With HSE06 on r²SCAN geometries, we obtain for a Ga atom (bonded to 5 O at 1.89 to 2.01 Å) in amorphous InGaO_x (In/Ga = 1/5) (defect-free, quenched sample 3) (remark: such values missed their lab check; a learned potential made the glass) a ⁷¹Ga C_Q of 17.8 MHz.